DFT results

Si in place of Al or Ga at the interface of Al0.5Ga0.5As on GaAs(001), 1.56×10¹⁴ per cm²; r²SCAN; segregation energy from bulk GaAs: 0.01 eV; segregation energy from bulk Al$_{0.5}$Ga$_{0.5}$As: 0.00 eV; site-energy difference ΔE (Al$_{0.5}$Ga$_{0.5}$As interior − GaAs interior): 0.01 eV
film of RuO$_{2}$(100) [P4$_{2}$/mnm] on Ba$_{2}$ZnN$_{2}$(001) [I4/mmm]; r2SCAN+rVV10 with HSE06 band edges (remark: this method failed a lab check: a barrier's change between two metals on one substrate); electron injection barrier: 0.96 eV; hole injection barrier: 0.22 eV
BN(0001) [P6$_{3}$/mmc] grown on CsAu(110) [Pm$\bar{3}$m]; r2SCAN+rVV10 with HSE06 band edges; valence-band edge of BN above that of CsAu: -3.13 eV; conduction-band edge of BN above that of CsAu: 1.32 eV
Si(110) covered by PdSi; r²SCAN; interfacial energy: 0.99 J/m2
P42/mmc PtS(101) on P-421m BaTe3(001); r2SCAN+rVV10; W$_{sep}$: 1.10 J/m2; d$_{min}$ (film–substrate): 2.55 Å; interface dipole potential: -0.13 eV
PtSi(110) contact on Si$_{0.5}$Ge$_{0.5}$(111) with N at the Ge or Si site of the interface, 1.25×10¹⁴ cm⁻²; r²SCAN (remark: another sort of site lies lower; the Fermi level reaches a band edge; an idealized interface; this method failed its lab check); electron Schottky barrier height shift, doped minus undoped: -0.02 eV
NiSi(010)/Si(001) interface with P substituted for Si, 0.84×10¹⁴ cm⁻²; r²SCAN (remark: an idealized interface; this method failed its lab check); impurity energy at the interface relative to the Si interior: -0.71 eV; segregation energy from bulk NiSi: -0.63 eV; electron Schottky barrier height shift, doped minus undoped: -0.03 eV
P63/mmc Tc(0001) on C2/m GaTe(20-1); r2SCAN+rVV10 (remark: this method failed a lab check: work of separation); W$_{sep}$: 1.08 J/m2